Calculated properties

Mg2PdO4 [No. 65]
functional: PBEsol+DMFT
maximum long-time d-shell magnetic moment in the paramagnetic phase: 0.039 Bohr magnetons
instantaneous d-shell moment (maximum over sites): 1.095 Bohr magnetons

Cs2ScLuS4 [No. 164]
functional: DFT-r2SCAN
lowest optical phonon frequency at Γ (imaginary shown as negative): 42.80 cm⁻¹
average electronic part of the relative permittivity: 5.018
polarization-averaged long-wavelength refractive index: 2.240
signed birefringence (nε − nω): -0.161

BaRaPdO3 [C2/c]
functional: PET-MAD-S 1.6 (machine-learned potential)
bulk modulus B0: 89 GPa

HgCd2Se3 [Cc]
functional: DFT-HSE06
atomic volume: 29.2 A^3/atom

TiSn [I4/mmm]
functional: DFT-HSE06
calculated bandgap: 0.00 eV

Mg2Zn2SO3 [No. 8]
functional: DFT-r2SCAN
atomic volume: 13.6 A^3/atom

Nb2Mn3Sn [No. 166]
functional: DFT-PBEsol
remark: without LO-TO splitting
ω_max(Γ): 382 cm⁻¹

Al3PSb2 [No. 156], on the lattice of Ga3PSb2
functional: DFT-r2SCAN
mean nearest-neighbor separation: 2.507 Å
average distance from the Al site to its 4 nearest neighbors: 2.565 Å

In2Ga3Sb5 [R3m]
functional: DFT-HSE06
calculated direct band gap: 0.180 eV
measured: Ga0.6In0.4Sb (alloy, F-43m): band gap = 0.4 eV (polycrystal, 300 K, electrical and optical)

V6Ga2C [No. 71]
functional: DFT-r2SCAN
lowest optical phonon frequency at Γ (imaginary shown as negative): 48.63 cm⁻¹

RbLi2Bi [No. 166]
functional: DFT-r2SCAN
heat of formation: -0.62 eV atom⁻¹

H4CrO2Br2 [No. 12]
functional: DFT-HSE06
remark: doubtful: it relaxed to a cell whose proportions differ from the given one's by over 8%
atomic volume: 16.4 A^3/atom